Calculated properties

LuBi2Pa3O12(100) slab (C2/m, #12) by r2SCAN => ionization energy 6.52 eV
Sr4Y4(P2Se6)Se8 (P-1, #2) by r2SCAN => formation enthalpy -1.73 eV atom⁻¹
ordered AgGa0.5Al0.5S2 (I-4, #82) by HSE06 => volume 21.6 Å³ per atom
La2NiO5 (Cccm, #66) by r2SCAN+U => density 6.79 g/cc, energy above the convex hull of competing phases 151 meV/atom, total density of states (TDOS) at EF 0.33 per eV per atom